Crystal; Symmetry; System; Method; Remark; Result
Na2MgSiS4; I-42m; -; r2SCAN; without LO-TO splitting; ω_max(Γ) 519 cm-1
KPt2Si2; P4/nmm; wavelength: 633, thickness: 10; r²SCAN, for the best-conducting or the mean polarisation; above a zero of ε1 at 4.51 eV that is too damped to count; energy ħω_pl of the lowest plasma resonance (highest-conductivity or mean polarisation) 16.53 eV